Calculated properties

Compound; System; Theory; Remark; Result
gas-phase ion-pair formation e⁻ + FeCp(SiH3)(CO) → Fe(SiH3)(CO)⁺ + Cp⁻ + e⁻; -; B2GP-PLYP-D3(BJ)//ωB97X-D3(BJ); "not checked against measurements; spin-contaminated; a ground state's spin is unsure"; thermochemical reaction threshold ΔE(0 K) 9.30 eV
cyclo[C(CH2CH3)CH(O)CHCHCHCH]* + O* → cyclo[C(CH2CH2)CH(O)CHCHCHCH]* + OH* on Ru(10-15); -; rev-vdW-DF2; -; "TS C···H distance (bond cleavage) 1.43 Å; forming H-O bond distance at the TS 1.24 Å; ν‡ (magnitude of the imaginary frequency, fixed slab) 1337 1/cm; net QTAIM charge on the adsorbate in the transition state -1.61 e; ZPE(TS) − ZPE(reactant state) -0.13 eV"
SiH3F* → SiH2F* + H* on Mo(321); -; harmonic transition-state theory on rev-vdW-DF2; "this method missed its lab check on barriers; it probably has a faster way to split"; "log10 of the forward rate coefficient in s⁻¹ at 200 °C 12.8; log10 of the forward rate coefficient in s⁻¹ at 300 °C 12.8; log10 of the forward rate coefficient in s⁻¹ at 400 °C 12.8; log10 kb (s⁻¹ per site, unit coverages) at 300 °C 3.3; log10 of the reactive uptake coefficient per gas-surface collision at T = 300 °C 0.0"
[NbF5(H2O)2] in aqueous solution; pentagonal bipyramidal, singlet; B3LYP-D4/C-PCM with 12 explicit outer waters; -; "average Nb–F bond length 1.944 Å; average Nb–O distance to the coordinated water molecules 2.135 Å; no. of H-bonds donated to outer H₂O 4; no. of H-bonds accepted from outer H₂O 4"